Calculated properties

Task: estimate the r2SCAN+D3(BJ)-ATM result for rhombohedral LaAlB2O6 [R-3].
Answer: frequency of the lowest Γ-point optical mode (negative values denote imaginary frequencies) 110.2 cm^-1, average ε∞ 3.268, long-wavelength refractive index n∞ averaged over polarisation directions 1.808 and extraordinary minus ordinary refractive index -0.079